DFT results

Formula, Symmetry, Method, Remark, Result
orthorhombic SrCaCu3, No. 63, r2SCAN, -, "plasma energy 4.58 eV; RMS Fermi velocity 6.46 ×10⁵ m/s; bulk resistivity × electron mean free path 16.3 ×10⁻¹⁶ Ω m²; ħω_p,min 4.01 eV; ħω_p (max) 5.44 eV; product of bulk resistivity and mean free path (ρ_0λ) along the optimal axis 11.3 ×10⁻¹⁶ Ω m²"
AgZnGa2, Pmna, r2SCAN, -, "plasma energy 7.75 eV; RMS Fermi velocity 11.5 ×10⁵ m/s; bulk resistivity × electron mean free path 9.97 ×10⁻¹⁶ Ω m²; ħω_p,min 7.36 eV; ħω_p (max) 8.45 eV; product of bulk resistivity and mean free path (ρ_0λ) along the optimal axis 8.95 ×10⁻¹⁶ Ω m²"
hexagonal GeSi, No. 187, r²SCAN with spin–orbit coupling, -, valence-band spin-splitting energy 0.00 meV; magnitude of the conduction-band spin splitting 1 meV
orthorhombic PrSn2, No. 65, r2SCAN, -, bulk modulus 55 GPa
Eu2AsBr, R-3m, r²SCAN+rVV10, -, enthalpy of formation -1.8 eV per atom
triclinic Fe4Ni7Rh, No. 2, r2SCAN, -, C11 356 GPa; C12 168 GPa; C13 97.1 GPa; C22 280 GPa; C23 149 GPa; C33 336 GPa
triclinic Tl2Mn2Br7, No. 2, HSE06, -, calculated minimum direct energy gap 0.86 eV; calculated band gap in the presence of spin-orbit coupling 0.46 eV
rhombohedral Nb2CSb2, No. 166, r²SCAN+rVV10, elastically unstable, theoretical density 7.40 g/cm3
hexagonal Y2Mg6Zr, No. 191, r2SCAN, -, imaginary part of the interband dielectric function at 0.5 eV 52; imaginary part of the interband dielectric function at 0.75 eV 50; imaginary part of the interband dielectric function at 1 eV 39; imaginary part of the interband dielectric function at 1.25 eV 32; imaginary part of the interband dielectric function at 1.5 eV 21; imaginary part of the interband dielectric function at 2 eV 15
rhombohedral SrRh3, No. 166, r2SCAN, -, "lightness (L*) 86; CIELAB a* (+ red, − green) -2; CIE b* 5; CIELAB chroma 5"
hexagonal YbZnSn, No. 186, r2SCAN, -, unscreened plasma energy of the conduction electrons 2.34 eV; unscreened plasma energy (minimum over polarisation directions) 1.56 eV; lowest plasmon frequency 13.52 eV; percentage of solar radiation absorbed by an opaque slab 48 %; visible light transmission (VLT) through a 10 nm film 12 %; hyperbolic bandwidth 0.00 eV
monoclinic Ag5As, No. 8, r2SCAN, -, 450 nm reflectance 64 %; 550 nm reflectance 70 %; 633 nm reflectance 70 %; 650 nm reflectance 69 %